[DD-PBE0 on HSE06 geometries] o-HfO2 [No. 29], vacancy-Ti pair (V(O)–Ti(Hf)), charge +1, spin 1/2, on the O site with 4 Hf at a mean 2.18 Å, about C1 symmetry, nucleus: O with 3 Hf at 2.03 to 2.13 Å, 2.99 Å from the atom with the most spin (remark: the electron may be partly the host's own): isotropic ¹⁷O hyperfine coupling a = -3.16 MHz, axial ¹⁷O hyperfine coupling b (A∥ = a + 2b) = -0.81 MHz, quadrupole coupling eQVzz/h of ¹⁷O = 1.69 MHz, net spin on the atom (in its Voronoi cell) = 0.006 electrons
[DD-PBE0 on HSE06 geometries] sapphire (Al2O3), Ga-Ga pair (Ga(Al)–Ga(Al)), charge -1, spin 1/2, about C1 symmetry, nucleus: O with 3 Al at 1.81 to 1.92 Å and 1 Ga at 1.98 Å, 1.98 Å from the atom with the most spin (remark: this charge is never the stable one): isotropic ¹⁷O hyperfine coupling a = -164 MHz, axial ¹⁷O hyperfine coupling b (A∥ = a + 2b) = -15.5 MHz, quadrupole coupling eQVzz/h of ¹⁷O = 1.93 MHz, net spin on the atom (in its Voronoi cell) = 0.102 electrons
[hybrid DFT (HSE06)] monoclinic ZrO2 [P21/c], Hf on Zr's site next to N on O's site, charge +2, spin 1/2, on the O site with 3 Zr at a mean 2.09 Å, about C1 symmetry, nucleus: O with 1 Hf at 2.06 Å and 2 Zr at 2.08 to 2.13 Å, 2.71 Å from the atom with the most spin: isotropic ¹⁷O hyperfine coupling a = -8.49 MHz, axial ¹⁷O hyperfine coupling b (A∥ = a + 2b) = -4.42 MHz, quadrupole coupling eQVzz/h of ¹⁷O = -0.98 MHz, field-gradient asymmetry η = 0.24, net spin on the atom (in its Voronoi cell) = 0.025 electrons, net s spin on the atom (in its PAW sphere) = 0.001 electrons
[r2SCAN on HSE06 geometries] ordered Hf0.5Zr0.5O2 [No. 7], Si-La pair (Si(Hf)–La(Hf)), polar orthorhombic phase, Hf and Zr in alternate (001) planes, charge 0, spin 1/2, about C1 symmetry, nucleus: O with 1 O at 2.09 Å, 1 Hf at 2.14 Å and 2 Zr at 2.17 to 2.26 Å, with the most spin (remark: a lower, rearranged state exists; in a test radical the isotropic part was over 25% off the all-electron value): isotropic ¹⁷O hyperfine coupling a = -104 MHz, axial ¹⁷O hyperfine coupling b (A∥ = a + 2b) = -93.7 MHz